{"formula": "Mg3Y2Lu", "sg": "P4/mmm, no. 123", "xc": "HSE", "formation energy from the elements [eV atom⁻¹]": -0.1}
{"formula": "Ag2RuBr6", "sg": "R-3, no. 148", "xc": "TM", "remark": "doubtful: it includes the strain energy of another functional's geometry", "formation energy from the elements [eV atom⁻¹]": -0.4}
{"formula": "TlIn4IBr4", "sg": "Imm2", "xc": "PET-MAD-S 1.6 (machine-learned potential)", "formation energy from the elements [eV atom⁻¹]": -0.8}
{"formula": "Cd6SSe5", "sg": "P3m1, no. 156", "xc": "mBEEF", "remark": "doubtful: it includes the strain energy of another functional's geometry", "formation energy from the elements [eV atom⁻¹]": -0.7}
{"formula": "VRu2", "sg": "Immm, no. 71", "xc": "RPA@r2SCAN", "formation energy from the elements [eV atom⁻¹]": 0.0}
{"formula": "ordered Zn0.5Cd0.5Cl2", "sg": "P2221, no. 17", "xc": "optB88-vdW", "formation energy from the elements [eV atom⁻¹]": -1.3}
{"formula": "Cs2RbGaF6", "sg": "R-3, no. 148", "xc": "GGA-PBEsol", "formation energy from the elements [eV atom⁻¹]": -2.8}
{"formula": "YIrAl4Si2", "sg": "P4/mmm, no. 123", "xc": "r2SCAN+SOC", "formation energy from the elements [eV atom⁻¹]": -0.6}
{"formula": "HfSnSe3S", "sg": "Cm, no. 8", "xc": "HSE06+D3(BJ)", "formation energy from the elements [eV atom⁻¹]": -1.0}
{"formula": "ordered Sc0.5In0.5N", "sg": "P4/nmm, no. 129", "xc": "MS-PBEl", "formation energy from the elements [eV atom⁻¹]": -0.7}
{"formula": "Sr2AgSi", "sg": "Amm2, no. 38", "xc": "vdW-DF3-opt1", "remark": "doubtful: it includes the strain energy of another functional's geometry", "formation energy from the elements [eV atom⁻¹]": -0.4}
{"formula": "Ag2ZnSiS2Se2", "sg": "Fmm2, no. 42", "xc": "PET-OMat-S (machine-learned potential)", "formation energy from the elements [eV atom⁻¹]": -0.4}